1. CuRu$_{2}$ (Fm$\bar{3}$m, No. 225), cell parameters taken from Al$_{2}$Cu: PET-OMat-S (machine-learned potential) lowest optical phonon frequency at Γ (imaginary shown as negative) 66.08 1/cm
2. LuNbO$_{4}$ (P2/c, No. 13): AM05 mean atomic volume 12 Å³ per atom
3. K$_{2}$O$_{6}$SbTa (Fm$\bar{3}$m, No. 225): DFT-PBE E$_{f}$ -2.1 eV/atom
4. Hf$_{2}$O$_{6}$Ti (Immm, No. 71): MACE-MPA-0 (machine-learned potential) E$_{f}$ -3.4 eV/atom
5. Mg5Hg2O7 (R-3m): optB88-vdW theoretical E$_{g}$^dir 1.265 eV
6. N$_{2}$WZr (R$\bar{3}$m, No. 166): DFT-PBEsol E$_{f}$ -1.0 eV/atom
7. GeMg$_{2}$O$_{6}$Sn (R3, No. 146): DFT-PBEsol (remark: doubtful: it includes the strain energy of another functional's geometry) E$_{f}$ -2.2 eV/atom
8. Hf$_{2}$O$_{8}$SiZr (Amm2, No. 38), cell parameters taken from Hf$_{2}$ZrTiO$_{8}$: r2SCANh theoretical E$_{g}$^dir 4.723 eV